First-principles data

Crystal & Symmetry & System & Theory & Remark & Result \\
\hline
zinc gallium tin phosphide (ZnGa2SnP4) & I-4 & - & evGW0 & - & theoretical band-gap energy 2.0 eV \\
MgCoB4 & Cmmm & - & DFT (LDA) & - & cell volume per atom 8 Å3/atom \\
copper magnesium oxide (CuMg3O4) & I4_1/acd & - & r2SCAN+U+rVV10 & the magnetic order is undecided & net magnetization 0.0 μB per atom \\
OsPtAl2 & P4/mmm & spin-orbit: if heavy & the Boltzmann equation for a metal (r2SCAN, scaled by Ziman's formula, with PBEsol's spin-orbit correction) & - & r2SCAN Ziman electron-phonon resistivity at 77 K, SOC-corrected where applicable 0.56 μΩ cm \\
Mn2CoB & Pnma & - & DFT (r2SCAN) & - & shear modulus μ 95 GPa; Young's modulus (Y) 228 GPa \\
LuCu & Pm-3m & - & r2SCAN+rVV10 & - & net magnetization 0.0 μB per atom \\
CuAu3Ga2Al2Te8 & P-4 & temperature: 300 & Boltzmann equation in r2SCAN & - & average κL at 300 K (BTE, r2SCAN) 0.35 W m⁻¹ K⁻¹; lowest directional κL at 300 K (r2SCAN, phonon BTE) 0.30 W m⁻¹ K⁻¹; ratio of maximum to minimum directional lattice thermal conductivity at 300 K from the Boltzmann transport equation with the r2SCAN functional 1.22; average phonon linewidth-to-frequency ratio at 300 K from the Boltzmann transport equation with r2SCAN 7.78 % \\
BaSr7Si4O16 & P1 & - & DFT (r2SCAN) & - & shear modulus μ 46 GPa; Young's modulus (Y) 118 GPa \\
lithium hafnium zirconium nitride (LiHf2ZrN4) & P4/mmm & - & r2SCAN, from the optical spectrum & - & plasma frequency of the Drude term 5.26 eV \\
Zr4C3Br2 & P-3m1 & - & DFT (r2SCAN) & - & net magnetization 0.0 μB per atom \\
ScMgAu2 intermetallic & Fm-3m & - & DFT-PBEsol & - & resistivity of a square wire of width 8 nm at 300 K, including spin-orbit coupling 24.4 μΩ cm \\
LiIn3As2Se2 & P-4m2 & - & r2SCAN+rVV10 & - & cell volume per atom 27 Å3/atom \\
Ta5W2Mo2B2 & Cmmm & (061) surface & DFT (r2SCAN) & - & surface energy per unit area 3.5 J/m2 \\
aluminum antimonate (AlSbO4) & I4_1md & - & DFT (r2SCAN) & - & theoretical direct gap Eg^dir 2.35 eV \\
MgMnB24C4 & Imm2 & - & DFT (r2SCAN) & - & D_calc 2.95 g/cc; energy relative to the most stable decomposition products 27 meV/atom; E_coh per atom 6.28 eV/atom \\
Si7C & P-43m & - & Boltzmann transport at a constant relaxation time (r2SCAN's bands fitted to HSE06's, with spin-orbit coupling) & - & Nv*K* for holes (p = 10²⁰ cm⁻³, T = 300 K) 4.7 \\
MgTi(BO3)2 & R-3 & - & r2SCAN+U & - & D_calc 3.46 g/cc; energy relative to the most stable decomposition products 9 meV/atom \\
nickel gallium germanide (Ni3Ga2Ge) & P6/mmm & - & DFT (r2SCAN) & - & D_calc 7.74 g/cc; energy relative to the most stable decomposition products 39 meV/atom; E_coh per atom 4.22 eV/atom; N(EF) 0.53 per eV per atom \\
Cu(BF4)F & P2_1/c & - & DFT (r2SCAN) & - & compression modulus 16 GPa \\
Mg4BiSb2Te & R-3m & - & optB86b-vdW & - & net magnetization 0.0 μB per atom \\
calcium samarium selenide (CaSm2Se4) & I-42d & - & HSEsol & - & static εr 19 \\
magnesium mercury sulfide (Mg3HgS4) & P-4m2 & bands: hse06, direction: fastest, kelvin: 300, field: 100, length: 50 & ensemble Monte Carlo (on r2SCAN's valleys corrected by HSE06) & - & transient electron drift velocity averaged over the initial 50 nm at 100 kV/cm 1.23 10⁷ cm/s; Monte Carlo electron mobility along the field 190 cm2/V·s \\
hauerite (MnS2) & Pa-3 & - & r2SCAN with the gap of HSE06, with independent particles & - & k_film(193 nm) 1.07; thin-film refractive index (n) at λ = 193 nm 2.71 \\
Li6Y2Mg11 intermetallic & R-3m & - & DFT (r2SCAN) & - & net magnetization 0.0 μB per atom \\